First-principles data

RPBE ΔSCF on r²SCAN+rVV10 geometries run on bare cubic TaN(100), distorted, surface Ta atom (bonded to 5 N, and to Cl of the adsorbate; 0.7 Å below the adsorbate-free surface's top heavy atom; one of 2 alike) beside intact adsorbed MoO2Cl2, coverage 0.65 per nm² (remark: its lab check passed, but had no case like this; the thin slab distorts; the surface is metastable, as it has a lower form; the slab is probably too thin, so it may be 0.4 eV off; its calibration, in a metal, may not carry over) finished: BE(Ta 4f7/2) relative to the Fermi edge with single-line experimental calibration = 23.97 eV